DFT results

When C2H4 on θ = 0.25 ML O (hcp hollows, 2×2) on Ru(0001) (0.99 intact molecules per nm²) is calculated with vdW-DF2, the shortest adsorbate–surface C–Ru distance is 2.58 Å.